Simulation summary

Within OFR2, hexagonal Ti5AlC2 [P-6m2] is found to have a calculated band gap of 0.00 eV. orthorhombic Cu2CdVS2Se2 [Fmm2] was studied in HISS, where its magnetic moment equals 0.12 μ_B/atom. tetragonal ordered Ta1.5Nb0.5Cr [P4/mmm] (on the lattice of Ta3NbMo2) was studied in r²SCAN (remark: without LO-TO splitting), where its ω_max(Γ) equals 247 cm^-1. cubic Nb2CrMn [Fm-3m] (on the lattice of Nb2CrRu) was studied in vdW-DF-C09 (remark: doubtful), where its mean carrier speed at the Fermi energy equals 3.887 10⁵ m/s. Within GGA-PBEsol, tetragonal CaLa2GeN [P4/mmm] (on the lattice of CaLa2SnN) is found to have a lowest zone-center optical phonon frequency (negative if imaginary) of 65.72 cm^-1. Within GGA-PBEsol, orthorhombic Sr2NiAu3Zn4 [Amm2] is found to have an average volume per atom of 19.9 Å³ per atom. triclinic Nb2MoO8 [P1] (+2.4% biaxial strain in the (001) plane, other dimensions held) was studied in HSE, where its calculated direct band gap equals 3.905 eV. Ta2Pt3 [Fmmm] was studied in r²SCAN+SOC, where its density of states within about 0.4 eV of the Fermi energy equals 0.550 states/eV per atom.